Relaxed structures from a DFT study of the reaction B-N + HCl → B-Cl + H-N of one molecule with one B-N bond in amorphous sp²-bonded BN

They can include metastable forms, forms that only their symmetry keeps from distorting, and reference structures, such as a clean host or a free molecule. Many lattices were held, and may come from another functional. Learned potentials proposed many of the starting structures, and made any amorphous part.

A cell of the film with the gas or its products, at a minimum along the reaction's path (66 B, 1 Cl, 1 H and 66 N atoms), relaxed in r2SCAN+rVV10:
134
Lattice="10.8452 0.2062 -0.0122 0.2051 10.6247 0.0853 -0.0116 0.0853 10.9186" pbc="T T T"
N 4.822 0.228 0.071
N 6.82 1.644 0.108
B 10.427 2.654 0.225
N 2.509 3.692 0.202
B 3.474 4.766 0.302
N 10.77 1.291 0.591
B 1.008 7.795 0.612
B 1.338 1.136 0.938
N 10.561 7.463 0.871
B 10.093 10.765 0.928
N 8.968 4.953 0.978
B 5.771 5.353 0.959
H 3.815 6.911 1.026
N 0.165 3.46 1.157
N 4.564 4.618 1.216
B 3.093 9.159 1.153
B 1.551 3.686 1.328
B 6.988 1.292 1.506
N 1.88 8.435 1.61
B 4.996 10.641 1.556
B 10.085 4.564 1.794
B 8.15 5.877 1.769
Cl 4.653 7.338 1.942
N 6.772 5.569 2.022
N 3.915 9.893 2.096
N 5.856 0.685 2.232
B 9.988 7.612 2.172
N 1.847 1.246 2.283
N 8.132 1.805 2.293
N 9.675 10.407 2.319
B 4.416 3.98 2.536
B 2.82 2.325 2.555
N 2.232 3.739 2.603
N 8.827 6.887 2.612
N 4.189 2.49 2.759
B 8.879 0.811 3.043
B 5.454 1.82 2.996
B 1.443 8.026 2.985
N 10.269 4.985 3.194
N 10.825 8.321 3.154
B 10.627 9.73 3.191
B 7.767 2.721 3.347
B 6.204 5.595 3.384
B 1.615 0.441 3.463
N 5.144 4.621 3.6
B 3.829 9.857 3.571
B 9.518 6.135 3.675
N 6.403 2.592 3.773
B 10.188 3.762 4.05
B 1.725 4.015 3.952
N 2.208 7.481 4.042
N 0.616 10.403 4.072
N 2.857 0.203 4.177
N 8.832 3.278 4.237
B 3.647 7.591 4.379
N 4.411 8.839 4.398
B 5.694 3.63 4.51
N 9.049 0.882 4.558
N 0.667 3.137 4.579
N 2.405 5.088 4.576
N 6.7 6.314 4.61
B 1.669 6.33 4.827
B 10.417 0.671 4.959
N 9.319 6.354 5.099
N 4.276 6.537 5.081
B 8.618 2.162 5.22
B 7.93 5.992 5.362
B 5.627 6.942 5.393
B 3.192 0.607 5.505
B 1.149 2.118 5.481
B 3.466 5.435 5.492
B 4.812 9.139 5.786
N 2.564 1.883 5.866
N 5.725 3.637 5.951
N 0.164 1.229 6.118
N 0.893 6.205 6.063
B 10.31 6.248 6.178
B 7.173 3.802 6.301
N 7.978 2.544 6.43
N 5.639 8.083 6.395
N 4.337 10.415 6.379
N 7.716 5.105 6.511
B 5.207 2.493 6.718
N 3.199 5.258 6.935
N 5.947 1.275 7.062
B 1.833 5.748 7.177
B 2.748 2.104 7.31
B 4.965 0.211 7.446
B 7.295 1.696 7.423
B 0.353 1.267 7.544
N 9.808 5.955 7.519
N 4.031 2.615 7.634
B 8.421 5.563 7.679
B 5.584 7.727 7.83
B 4.328 5.484 7.852
N 1.655 1.664 8.155
N 4.611 6.831 8.429
N 5.268 4.53 8.508
N 1.316 5.884 8.525
N 10.158 1.199 8.557
B 10.715 5.967 8.634
N 6.685 8.168 8.713
N 7.793 1.787 8.759
B 4.623 3.264 8.8
N 5.16 10.1 8.786
N 7.603 5.836 8.864
B 9.18 2.196 9.078
B 6.497 9.508 9.136
B 6.308 5.365 9.278
B 7.681 7.3 9.27
B 1.718 0.936 9.425
N 1.306 10.205 9.51
B 10.729 10.768 9.556
B 2.008 6.513 9.67
B 7.347 1.009 9.901
B 4.57 6.452 9.877
B 2.037 9.069 9.948
N 7.536 10.148 9.867
N 10.136 5.809 9.955
N 4.466 2.575 10.082
N 9.571 3.227 10.071
N 1.396 7.759 10.115
N 8.732 7.911 10.07
B 4.409 10.105 10.102
B 8.682 9.368 10.227
N 3.266 6.051 10.393
B 9.435 4.705 10.51
N 5.804 6.018 10.512
B 3.066 2.579 10.616
B 9.818 7.095 10.603
N 3.348 9.265 10.598
N 9.832 10.18 10.623
N 2.205 1.418 10.69
B 5.351 1.597 10.65

A cell of the film with the gas or its products, at a minimum along the reaction's path (66 B, 1 Cl, 1 H and 66 N atoms), relaxed in r2SCAN+rVV10:
134
Lattice="10.8452 0.2062 -0.0122 0.2051 10.6247 0.0853 -0.0116 0.0853 10.9186" pbc="T T T"
N 4.679 0.251 0.101
N 6.741 1.575 0.124
B 10.383 2.637 0.258
N 2.451 3.751 0.255
B 3.341 4.901 0.36
N 10.76 1.28 0.629
B 0.965 7.727 0.614
H 6.383 7.83 0.563
B 1.335 1.142 0.94
N 10.492 7.464 0.884
B 10.086 10.743 0.948
B 5.624 5.549 1.012
N 8.862 4.92 1.057
B 3.128 8.929 1.146
N 0.09 3.456 1.181
N 4.394 4.889 1.333
B 1.473 3.697 1.368
B 6.907 1.221 1.521
Cl 6.83 8.653 1.471
N 1.921 8.214 1.612
B 4.935 10.551 1.564
B 10.015 4.538 1.842
B 8.086 5.905 1.818
N 6.655 5.758 2.028
N 3.972 9.607 2.091
B 9.97 7.58 2.209
N 5.737 0.679 2.257
N 1.907 1.22 2.263
N 8.069 1.695 2.31
N 9.696 10.348 2.335
B 2.801 2.376 2.528
N 2.123 3.732 2.64
B 4.395 4.092 2.566
N 4.166 2.601 2.695
N 8.829 6.847 2.682
B 5.383 1.863 2.96
B 1.463 7.887 2.994
B 8.863 0.729 3.053
N 10.248 4.937 3.24
N 10.854 8.273 3.169
B 10.677 9.687 3.193
B 7.729 2.649 3.341
B 1.683 0.395 3.434
B 6.177 5.667 3.418
N 5.167 4.656 3.62
B 3.855 9.699 3.561
B 9.508 6.083 3.728
N 6.361 2.592 3.752
B 1.68 3.952 4.006
N 2.941 0.131 4.122
B 10.161 3.695 4.068
N 2.212 7.342 4.066
N 0.667 10.38 4.055
N 8.806 3.206 4.218
N 4.394 8.704 4.428
B 5.687 3.634 4.512
B 3.632 7.465 4.451
N 9.062 0.817 4.56
N 0.633 3.068 4.617
N 2.397 4.972 4.681
N 6.691 6.326 4.652
B 10.438 0.619 4.95
B 1.649 6.221 4.879
N 9.289 6.301 5.144
B 8.604 2.098 5.21
N 4.258 6.435 5.194
B 7.898 5.971 5.403
B 3.225 0.546 5.465
B 1.145 2.042 5.492
B 5.606 6.889 5.463
B 3.424 5.351 5.619
B 4.815 9.074 5.796
N 2.574 1.807 5.85
N 5.697 3.614 5.954
N 0.165 1.152 6.128
N 0.84 6.129 6.101
B 10.257 6.192 6.226
B 7.15 3.771 6.302
N 7.957 2.509 6.405
N 5.637 8.043 6.429
N 4.356 10.365 6.36
N 7.656 5.079 6.551
B 5.189 2.474 6.729
N 3.117 5.228 7.047
N 5.932 1.256 7.063
B 1.743 5.695 7.241
B 2.749 2.067 7.3
B 4.943 0.197 7.444
B 7.274 1.698 7.423
B 0.334 1.246 7.55
N 9.724 5.928 7.563
N 4.021 2.609 7.652
B 8.333 5.552 7.724
B 4.24 5.521 7.94
B 5.531 7.739 7.866
N 1.643 1.654 8.14
N 4.518 6.896 8.451
N 10.137 1.222 8.578
N 5.195 4.587 8.577
N 1.198 5.84 8.57
B 10.609 5.933 8.684
N 6.628 8.201 8.739
N 7.754 1.862 8.762
B 4.583 3.294 8.828
N 5.113 10.134 8.807
N 7.509 5.879 8.899
B 9.148 2.216 9.096
B 6.467 9.555 9.115
B 7.656 7.346 9.241
B 6.205 5.46 9.338
B 1.702 0.96 9.428
N 1.296 10.223 9.54
B 10.718 10.795 9.58
B 1.904 6.512 9.665
N 7.549 10.203 9.754
B 7.308 1.043 9.879
B 4.428 6.575 9.909
N 10.022 5.795 10.007
N 8.736 7.957 9.987
B 1.993 9.053 9.96
N 4.426 2.632 10.127
N 9.514 3.215 10.122
N 1.29 7.769 10.094
B 4.35 10.088 10.116
B 8.675 9.411 10.162
N 3.153 6.08 10.348
B 3.015 2.656 10.637
B 9.35 4.687 10.583
N 5.682 6.185 10.561
B 9.76 7.121 10.596
N 3.335 9.162 10.585
N 9.809 10.2 10.627
N 2.163 1.482 10.679
B 5.261 1.599 10.678

A cell of the film after the reaction (66 B, 1 Cl, 1 H and 66 N atoms), relaxed in r2SCAN+rVV10:
134
Lattice="10.8452 0.2062 -0.0122 0.2051 10.6247 0.0853 -0.0116 0.0853 10.9186" pbc="T T T"
N 4.711 0.282 0.07
N 6.754 1.632 0.137
B 10.389 2.677 0.232
H 3.314 6.872 0.238
N 2.531 3.679 0.289
B 3.381 4.846 0.447
Cl 5.635 8.017 0.408
N 10.759 1.322 0.605
B 0.943 7.827 0.622
B 1.341 1.17 0.893
N 10.51 7.489 0.906
B 10.102 10.777 0.909
N 8.895 4.968 1.03
B 5.786 5.328 1.071
B 3.061 9.086 1.124
N 0.119 3.494 1.154
B 1.501 3.701 1.37
N 4.487 4.812 1.377
B 6.919 1.245 1.523
B 4.937 10.605 1.538
N 1.883 8.353 1.615
B 10.031 4.566 1.821
B 8.124 5.929 1.827
N 6.728 5.701 2.108
N 3.965 9.688 2.068
N 5.766 0.663 2.241
N 1.921 1.262 2.219
B 9.981 7.616 2.222
N 8.084 1.711 2.303
N 9.701 10.356 2.286
B 2.824 2.402 2.524
N 2.151 3.769 2.65
B 4.474 4.048 2.623
N 8.829 6.899 2.68
N 4.189 2.573 2.765
B 8.865 0.72 3.025
B 5.404 1.813 3.008
B 1.459 7.928 2.985
N 10.22 4.952 3.228
N 10.857 8.305 3.189
B 10.685 9.717 3.158
B 1.69 0.44 3.391
B 7.747 2.623 3.368
B 6.246 5.633 3.483
B 3.847 9.741 3.537
N 5.258 4.599 3.665
B 9.526 6.122 3.721
N 6.388 2.511 3.812
B 1.734 3.978 4.027
N 2.24 7.296 3.98
N 0.677 10.422 4.003
N 2.934 0.165 4.102
B 10.165 3.714 4.064
N 8.827 3.181 4.24
B 3.667 7.451 4.341
N 4.37 8.726 4.39
N 9.056 0.776 4.533
N 0.645 3.107 4.602
B 5.74 3.578 4.556
N 6.754 6.324 4.704
N 2.437 4.949 4.793
B 10.441 0.622 4.91
B 1.715 6.242 4.893
N 9.367 6.349 5.148
N 4.327 6.432 5.053
B 8.626 2.05 5.216
B 7.988 5.956 5.416
B 5.641 6.903 5.44
B 3.199 0.557 5.455
B 1.132 2.063 5.458
B 3.505 5.424 5.652
N 2.55 1.814 5.825
B 4.739 9.062 5.782
N 5.752 3.6 5.991
N 0.139 1.177 6.084
N 0.943 6.26 6.137
B 10.362 6.256 6.223
B 7.213 3.716 6.308
N 7.97 2.428 6.419
N 5.547 8.032 6.422
N 4.305 10.354 6.364
N 7.81 4.989 6.503
B 5.18 2.473 6.734
N 5.888 1.24 7.085
N 3.269 5.503 7.11
B 2.707 2.113 7.263
B 1.856 5.869 7.298
B 7.253 1.65 7.436
B 0.285 1.307 7.505
N 9.836 5.942 7.543
B 5.134 10.776 7.523
N 3.975 2.658 7.6
B 8.462 5.513 7.669
B 5.645 7.778 7.851
N 1.582 1.746 8.1
B 4.39 5.627 8.057
N 10.083 1.271 8.523
N 5.279 4.541 8.5
N 1.281 5.892 8.615
N 6.842 8.226 8.567
B 10.695 5.95 8.687
N 4.836 6.912 8.685
N 7.717 1.825 8.781
B 4.577 3.3 8.772
N 7.629 5.829 8.814
N 5.149 10.04 8.791
B 9.109 2.242 9.087
B 6.532 9.525 9.098
B 7.785 7.319 9.154
B 6.381 5.202 9.264
B 1.653 1.007 9.361
N 1.237 10.281 9.425
B 10.67 10.83 9.501
B 1.865 6.551 9.8
B 7.298 1.033 9.922
B 1.922 9.142 9.916
N 7.532 10.176 9.862
N 10.097 5.814 10.004
N 8.774 7.944 10.01
N 4.441 2.623 10.059
N 9.499 3.25 10.103
B 5.367 6.833 10.08
N 1.256 7.855 10.102
B 4.344 10.111 10.097
B 8.69 9.399 10.194
N 2.155 1.473 10.617
B 3.043 2.612 10.602
B 9.37 4.729 10.557
N 5.996 5.673 10.573
B 9.811 7.126 10.611
N 3.217 9.329 10.57
N 9.822 10.225 10.593
B 5.287 1.631 10.653
N 2.928 6.123 10.7
